Calculated properties

reaction CH4* → CH3* + H* on Ni-terminated δ-Ni2Si(100) (axes b < a < c) precovered with 7.6 CH3 per nm², 1.05 nm² cell; optB88-vdW//rev-vdW-DF2 (remark: not checked against measurements; the layer rearranges into a higher form than its reference, and a lower one may exist; the search may have missed a lower arrangement of the layer); reaction energy for separately adsorbed reactants and products: 1.68 eV